DFT results

compound & case & method & remark & initial-state O 1s binding-energy shift (relative to its element's mean in the defect-free film) [eV] & initial-state O 1s binding-energy shift (relative to the same atom without the defect) [eV] \\
\hline
InGaZnO$_4$ in the amorphous phase & O atom (bonded to 3 Ga; 3.96 Å from the defect) at an O vacancy (charge 0; the missing O was bonded to 1 In and 2 Zn; nearest metals Zn at 1.9 Å, In at 1.9 Å, Zn at 2.3 Å, Ga at 2.8 Å and Ga at 3.0 Å) & r2SCAN & not checked against measurements; a learned potential made the glass; with the core hole its sign may differ & 0.89 & -0.01 \\